At the HSE06-D3(BJ)//r2SCAN+rVV10 level, the etch step (*Si)SiF3 + HF(g) + H2O(g) → *SiH + H2O(g) + SiF4(g) (HF breaking the last Si-Si back bond, with H2O as the proton's relay; once the site has reacted with 2 HF) on Si0.5Ge0.5(100)-2×1 with one H saturating the dangling bond of each dimer atom (at the Si that starts bonded to F at 1.58, F at 1.59, F at 1.59 and Si at 2.33 Å, whose 2.33 Å bond breaks, 1.22 nm² cell) (remark: r2SCAN+rVV10 missed its lab check on barriers; a higher saddle may lie on the way; may include the relief of strain in an etched pit; one random arrangement of the alloy; the saddle covers only a later part of the step; the saddle covers only part of the step) shows an activation energy of the reverse reaction starting from the adsorbed products of 2.69 eV.
According to HSE06-D3(BJ)//r2SCAN+rVV10 with a ωB97M-V cluster correction, the etch step (*Ge)GeF3 + HF(g) → *GeH + GeF4(g) (HF breaking the last Ge-Ge back bond; once the site has reacted with 2 HF) on Ge(100)-(2×1), with one H on each dimer atom (1.28 nm² cell) (remark: r2SCAN+rVV10 missed its lab check on barriers; a lower path may exist; may include the relief of strain in an etched pit) has an activation energy of the reverse reaction starting from the adsorbed products of 1.43 eV.
At the ωB97M-V//r2SCAN+rVV10 level, the reaction GeH4(g) → GeH3* + H* (dissociative adsorption; GeH3 goes to the Al rest atom and H to the Al adatom) at an adatom and the nearest rest atom (bare Al and bare Al) on 2×2 Al adatom structure of clean AlN(0001) (1.00 nm² cell) (remark: r2SCAN+rVV10 missed its lab check on barriers; one fragment hasn't reached its own site; other bonds change too; the product isn't quite the equation's) shows a reverse activation energy of 1.36 eV.
At the ωB97M-V//r2SCAN+rVV10 level, the etch step *ZrF5 + *O + HF(g) + H2O(g) → *ZrF5-F + *O-H + H2O(g) (HF splitting its H-F bond over ZrF5 and O, with H2O as the proton's relay) on F-terminated m-ZrO2(-111) (18.0 F nm⁻²) (1.33 nm² cell) (remark: not checked against measurements; a barrierless path may exist; a higher saddle may lie on the way; other bonds change too; the product is barely a minimum; the product isn't quite the equation's; the saddle covers only a later part of the step; the saddle covers only part of the step; the saddle may be that of another motion; the surface is metastable, as it has a lower form) shows an activation energy of the reverse reaction, measured from the adsorbed products of 0.07 eV.
According to HISS, a regular Al-O bond near the interface of Al2O3 on As-terminated In0.5Ga0.5As(001) (1.0 Å into the amorphous Al2O3 from interface 1, the upper As-terminated (001) face of In0.5Ga0.5As against Al2O3, total charge 0, reaction: Al-O + H2O → Al-OH + H-O) (remark: one path at one site in one model; the bonds that change differ from those named; not checked against measurements) has a reverse activation energy of 2.90 eV.
At the r2SCAN+rVV10 level, the reaction O-H* + SiH2(NEt2)2 → O-SiH2(NEt2)* + HNEt2 (first ligand exchange) on amorphous SiO2 with 4.1 OH/nm² (1.45 nm² cell) (remark: this method missed its lab check on barriers; a higher saddle may lie on the way; one patch of a glass that a learned potential made; the by-product is still bonded) shows a reverse reaction barrier relative to the adsorbed product state of 0.17 eV.
According to rev-vdW-DF2//r2SCAN+rVV10, the etch step *Ti + *OH + HF(g) + H2O(g) → *Ti-F + H2O(g) + H2O(g) (HF turning OH into H2O, with H2O as the proton's relay) on hydroxylated anatase TiO2(001) with 4.7 terminal OH/nm² (1.28 nm² cell) (remark: not checked against measurements; other bonds change too) has an activation energy of the reverse reaction, measured from the adsorbed products of 0.45 eV and an overall barrier height with desorption, max(E_j − E_i) for state j after state i of 1.06 eV.
According to r2SCAN+rVV10, a regular Si-O bond near the interface of SiO2 on Si0.75Ge0.25(001) strained to Si (0.6 Å into the Si0.75Ge0.25 from interface 1, total charge 0, reaction: Si-O + H2 → Si-H + H-O) (remark: one path at one site in one model; not checked against measurements) has a reverse activation energy of 0.60 eV.
According to r²SCAN, a regular O atom near the interface of amorphous Al2O3 on ZnO(11-20) (1.3 Å into the amorphous Al2O3 from interface 2, total charge +1, reaction: O-H → H on another O, sought towards the channel's middle) (remark: one path at one site in one model; not checked against measurements) has a reverse activation energy of 0.53 eV.
At the HISS level, V_O defect in the interface region of a-HfO2 on a-InGaZn4O7 (0.6 Å into the amorphous InGaZn4O7 from interface 1, total charge 0, reaction: the O vacancy + H2 → 2 H on its cations) (remark: one path at one site in one model; the H2 is bound to the site; the products have a lower arrangement; not checked against measurements) shows a reverse activation energy of 1.52 eV.
At the HISS level, an As dangling bond (backed by two Ga and one As) near the interface of Al2O3 on As-terminated GaAs(001) (1.6 Å into the GaAs from interface 2, the lower As-terminated (001) face of GaAs against Al2O3, total charge 0, reaction: As• + H2 → As-H + H) (remark: one path at one site in one model; the bonds that change differ from those named; the released atom ends up bonded, not free; not checked against measurements) shows a reverse activation energy of 0.50 eV.
At the rev-vdW-DF2//r2SCAN+rVV10 level, the reaction SiH3* + H* → SiH2* + H2(g) (elimination from an adsorbed fragment; the group's H leaves with the other site's H) at two neighbouring atoms of a step's edge (Si-SiH3 and Si-H) on stepped silicon (001)-(2×1) surface, nonrebonded SB edge structure, all other surface sites capped by H (4.73 nm² cell) (remark: not checked against measurements; other bonds change too; the path's product lies well above the lowest) shows a reverse reaction barrier relative to the adsorbed product state of 0.26 eV.